compound  case  method  Cr(center)–Br(ligand) distance [Å]  θ(Br–Cr–Br) [°]
gaseous CrBr3  name: chromium tribromide  ωB97X-D3(BJ)  2.262  118
gaseous CrBr2  name: chromium dibromide  ωB97X-D3(BJ)  2.319  146